Calculated properties

r²SCAN+rVV10 run on Bi2SnTe4 in R-3m finished: static dielectric constant κ = 122
DFT (r2SCAN) run on MgTi4N5 in Immm finished: width of the photon-energy interval showing hyperbolic behaviour = 0.00 eV, CIE 1976 a,b chroma = 30, lightness L* = 58, redness (a*) = 26, b* (yellowness/blueness) = 14, smallest eigenvalue of the plasma frequency tensor = 3.36 eV
Boltzmann equation in PET-MAD, on a structure that the potential relaxed and DFT didn't run on ZnSc2Se4 in Fd-3m, temperature: 300, grain: 50 finished: mean lattice thermal conductivity κL at 300 K (BTE, machine learning potential) = 7.09 W/m-K, largest principal value of the lattice thermal conductivity tensor at 300 K (machine learning interatomic potential, phonon BTE) = 7.09 W/m-K, lattice thermal conductivity along the least conductive direction at 300 K (BTE, machine-learned potential) = 7.09 W/m-K, anisotropy factor κ_lat(max)/κ_lat(min) at T = 300 K from the BTE with MLIP force constants = 1.00, directionally averaged lattice thermal conductivity κL of the isotopically pure crystal at 300 K from the phonon BTE with an ML potential = 7.23 W/m-K, average fractional linewidth Γ/ω at T = 300 K from the phonon BTE with an ML potential = 1.2 %
r²SCAN+rVV10 run on Ag2PtCl6 in P-31m finished: atomic volume = 22 Å^3/atom